Simulation summary

[DFT (r2SCAN)] Hf2FeSi2 in C2/m: bulk modulus B = 154 GPa
[r²SCAN+U] CuCrW2O8 in C2/c: net magnetization = 0.00 μB per atom
[r²SCAN+rVV10] RaGdAgSe3 in Cmcm: mean atomic volume = 27.9 Å^3/atom
[DFT (r2SCAN)] Na2SrCeF8 in I-4m2: r2SCAN gap without SOC = 3.01 eV
[r²SCAN+rVV10] Ba2BiAt in R-3m: energy separation ΔE to the next valence band = 0.00 eV
[DFT (r2SCAN)] LiCaSb in Pnma: energy separation ΔE to the next valence band = 0.11 eV
[DFT (r2SCAN)] Ba2Y3Si2O8F5 in Pba2: electric field gradient V_zz at Ba = 13.7 ×10²¹ V/m², Ba quadrupolar asymmetry parameter η_Q = 0.67, absolute value of eQV_zz/h at the barium nucleus = 78.1 MHz, maximum barium nuclear quadrupole resonance (NQR) frequency = 41.9 MHz, electric field gradient V_zz at Si = -1.75 ×10²¹ V/m², Si quadrupolar asymmetry parameter η_Q = 0.89
[DFT (r2SCAN)] AgAu4Zn2 in I4/mmm: 400–700 nm absorption cross section per volume of a sphere in water in the small-particle limit = 22 μm²/μm³, 700–1350 nm absorption cross section per volume of a sphere in water in the small-particle limit = 2.3 μm²/μm³
[r²SCAN+rVV10] C10H12N4O in P2/c: m*_h,b = 1.3 mₑ, m* of holes at 23° from the c-axis = 2.3 mₑ, hole mass m_h at 6 degrees from [101] = 6.2 mₑ
[hybrid DFT (HSE06)] K2CoBr4 in P2_1/m: theoretical minimum direct band gap = 4.31 eV
[DFT (r2SCAN)] Rh2TaGe in Cmcm: real part of the dielectric function at 633 nm = 14, imaginary part of the relative permittivity at 633 nm = 21
[DFT (r2SCAN)] Nb2VIr9 in P4/mmm: 4d-projected electron count per Nb site in the occupied bands = 4.1, niobium 4d band centre (filled states only, Fermi level at zero) = -3.86 eV, 3d-projected electron count per V site in the occupied bands = 3.8, vanadium 3d band centre (filled states only, Fermi level at zero) = -2.74 eV, 5d-projected electron count per Ir site in the occupied bands = 7.9, iridium 5d band centre (filled states only, Fermi level at zero) = -3.70 eV